Formula, System, Method, Remark, Isotropic ¹⁷O hyperfine coupling a [MHz], Axial ¹⁷O hyperfine coupling b (A∥ = a + 2b) [MHz], Quadrupole coupling eQVzz/h of ¹⁷O [MHz], Net spin on the atom (in its Voronoi cell) [electrons]
m-HfO2, "Ni-on-Hf substitution, charge 0, spin 1, about C1 symmetry, nucleus: O with 1 Ni at 2.18 Å and 2 Hf at 2.21 to 2.25 Å, 2.18 Å from the atom with the most spin", DD-PBE0 on HSE06 geometries, the ground state is unsure, -45.2, -62.6, -14.7, 0.940